At the r²SCAN level, Pd substituting for Co in CoAlSi [P21/m] (1 in 12) shows a lattice constant a of 4.584 angstrom, a unit cell dimension b of 3.861 angstrom, a c of 4.864 angstrom, a mean dopant-site bond length (CN = 10) of 2.529 angstrom and a ΔV/V (per-atom volumes) of 1.501 %.

At the DFT-LDA level, substitutional niobium on the copper site in Cu3AsS4 [P-43m, no. 215] (1/12 substitution) (remark: doubtful: the average over energy may be far from the value at the Fermi level itself, and can even change the other way) shows a N(E) within ~0.4 eV of EF of 0.332 states/eV per atom.

At the r²SCAN level, the (001) surface of low-temperature orthorhombic NaCN [Pmmn, no. 59] (d_slab = 19.4 Å) shows an ionisation energy of 7.45 eV.

According to GGA-PBEsol, substitutional calcium on the magnesium site in Mg2LaPt2 [P2/m, no. 10] (1/12 substitution) has a substitution energy E_sub of 0.58 eV.

At the r²SCAN+D3(BJ) level, substitutional tin on the gallium site (site 1 of 8) in Ga8TeSe4S3 [P3m1, no. 156] (1/24 substitution) shows a lattice constant a of 3.760 angstrom, a c of 31.91 angstrom, a mean dopant-site bond length (CN = 4) of 2.648 angstrom and a ΔV/V (per-atom volumes) of 1.395 %.

According to optB88-vdW, the (001) surface of GaAl2PAs2 [Immm, no. 71] (d_slab = 22.7 Å) has a N(E) within ~0.2 eV of EF of 0.393 states/eV per atom.

According to rMS-RPBEl, a neutral molybdenum-site vacancy (site 1 of 3) in TaMo3S7Te [P3m1, no. 156] (36-site supercell) has a N(E) within ~0.4 eV of EF of 0.331 states/eV per atom.

At the r²SCAN level, BaCuSn [C2/m, no. 12] shows a volume per atom of 29.9 Å³ per atom.

At the HSE level, AuAlSeS [Cm, no. 8] shows a Debye temperature (elastic) of 250.0 K.

At the r²SCAN level, Au substituting for Pt in PtPdGe4 [R-3m] (1 in 4) shows a lattice constant a of 4.274 angstrom, a c of 20.90 angstrom, a mean dopant-site bond length (CN = 8) of 2.679 angstrom and a ΔV/V (per-atom volumes) of 1.401 %.

According to r²SCAN, the (0001) surface of SiGe [P-6m2] (6.4 Å film, hydrogen-capped) has an ionisation energy of 4.72 eV.

According to HSE, Sc4Pt3Ag [R-3m, no. 166] has a N(E) within ~0.4 eV of EF of 0.480 states/eV per atom.